Calculated properties

Task: estimate the HSE12 result for a 2D form of BiSF in P3m1 (3 layers) (remark: doubtful).
Answer: EA 6.74 eV

Q: What does r2SCAN+D3(BJ) give for the (100) face of Mg3SnSe4 in I-42m (12.3 Å film)?
A: The EA is 5.18 eV.